First-principles data

DFT (r2SCAN) gives a substitutional Ge impurity at the Se site (Ge_Se) in ordered ZnSe0.25S0.75 (space group P-43m) (atomically ordered alloy) (remark: this charge state isn't settled) a Bader charge on Ge for defect charge state q = +4 of 0.83 e, a Bader charge on Ge for defect charge state q = +1 of -0.15 e, a Bader charge on Ge for defect charge state q = 0 of -0.34 e, a Bader charge on Ge for defect charge state q = -1 of -0.49 e and a Bader charge on Ge for defect charge state q = -2 of -0.57 e.